DFT results

[DFT (PBEsol)] tetragonal CuNiCo₂ in I4/mmm, No. 139, (1 0 0) facet, 5.1 Å film: calculated electronic band gap = 0.00 eV
[DFT (r2SCAN)] RuB2 in Pmmn, Fe substituting for Ru, 1 in 8: lattice parameter along the a axis = 2.857 Å, cell length b = 4.621 Å, lattice parameter c = 4.008 Å, average distance from the dopant site to its 8 nearest neighbors = 2.126 Å, change in average atomic volume = -1.800 %